Computed values

* amorphous InGaZnO4, H atom (neighbours In at 1.90 Å (which has 5 O), Zn at 2.12 Å (4 O), Ga at 2.14 Å (4 O); nearest O at 2.50 and 2.52 Å) at interstitial H (charge -1; as H on metal; nearest metals In at 1.9 Å, Zn at 2.1 Å, Ga at 2.1 Å, Zn at 2.3 Å and In at 3.1 Å): LAK on r2SCAN geometries (remark: such values missed their lab check, which had only other elements; a learned potential made the glass; usually not the lowest form at this charge) C_Q (e²qQ/h) of ²H 0.036 MHz, η (EFG) 0.33